Al3Ru2 (space group I4/mmm), Ag atom occupying an Al lattice site (next to 6 Al and 8 Ru), substituted fraction x = 1/15 by WC => density of states within about 0.4 eV of the Fermi level 0.363 states/eV per atom
Sn3PtBa (space group I4mm), As atom occupying a Sn lattice site (8-fold site), substituted fraction x = 1/15 by r2SCAN+SOC => density of states within about 0.4 eV of the Fermi level 0.323 states/eV per atom
TaPt3TeSe7, neutral Ta antisite on the Pt site (next to 6 Se) in a sheet, 36 atoms/cell by PBEsol => density of states within about 0.4 eV of the Fermi level 0.211 states/eV per atom
Cr5CuSe8 (space group I-4m2), Co atom occupying a Cr lattice site (4-fold site), substituted fraction x = 1/10 by MGGAC => density of states within about 0.4 eV of the Fermi level 0.248 states/eV per atom, spin polarisation near the Fermi level 75.58 %, net spin moment of the cell 29.02 μB, largest spin moment on one atom 3.512 μB